Computed values

Calculations on Ru2Si (space group Fm-3m) (under 8 GPa) with PBEsol yield a lowest optical phonon frequency at Γ (imaginary shown as negative) of 205.4 cm^-1.